DFT results

PBE gives a Ge-on-Al substitution (Ge_Al) in orthorhombic CsAlH4 (sublattice concentration 1/4) a lattice constant a of 10.27 Å, a lattice constant b of 5.851 Å, a lattice constant c of 8.119 Å, a mean distance from the doped site to its 4 nearest neighbours of 1.657 Å and a change in volume per atom of -0.786 %. PBE predicts that a nanosheet of CdHfCl6 (R3, No. 146) (layer count 1) (remark: doubtful: it includes the strain energy of another functional's geometry) has a formation energy of -1.6 eV per atom.